Computed values

compound, system, functional, remark, result
near-interfacial O_i defect in an a-HfO₂/a-Al₂O₃ stack, "0.9 Å into the amorphous HfO2 from interface 1, bonded to 1 Hf + 1 O at charge +2, bonded to 2 Al + 1 Hf at charge -2", HSE06, one site in one model; a metastable level; not converged with the cell's size; its depth differs with its charge; this method missed its lab check; includes rebonding, "vertical charge transition level above the VBM of amorphous HfO₂ (charge -1 → -2) 3.41 eV; energy gained by relaxing the defect in charge state -2 from the geometry of charge state -1 2.17 eV; total mass-weighted displacement, -1/-2 6.0 amu^½ Å"
Hf-site Ge near the a-HfO₂/a-SiO₂ interface, "d = 0.1 Å from interface 2 into a-HfO₂, local coordination 7 × O", HSE06, one site in one model; a metastable level; includes a wider rearrangement of the stack; not converged with the cell's size; this method missed its lab check; includes rebonding, "vertical charge transition level above the VBM of amorphous HfO₂ (charge -1 → -2) 4.93 eV; energy gained by relaxing the defect in charge state -2 from the geometry of charge state -1 2.35 eV; vertical charge transition level above the VBM of amorphous HfO₂ (charge -2 → -1) 0.90 eV; energy gained by relaxing the defect in charge state -1 from the geometry of charge state -2 1.69 eV; total mass-weighted displacement, -1/-2 23.6 amu^½ Å"